Simulation summary

PBEsol on HSE06 geometries gives indium incorporated on the zirconium sublattice in m-ZrO₂ (charge 0, spin 1/2, about C1 symmetry, nucleus: Zr with 7 O at 2.09 to 2.20 Å, 2.09 Å from the atom with the most spin) (remark: a lower, rearranged state exists) a quadrupole interaction constant eQV_zz/h for zirconium-91 of -34.1 MHz and a local spin population from Voronoi analysis of -0.014 electrons.